{"formula": "CaRh5", "sg": "P6/mmm", "xc": "PET-OMat-S (machine-learned potential)", "formation energy [eV/atom]": -0.07}
{"formula": "CuAl2-type iron distannide", "case": "under +1.5% shear between [100] and [001]", "xc": "DFT (PBEsol)", "mean distance to the nearest neighbour [Å]": 2.696, "shortest distance from Sn to its first shell of neighbours [Å]": 2.730, "longest distance from Sn to its first shell of neighbours [Å]": 3.408}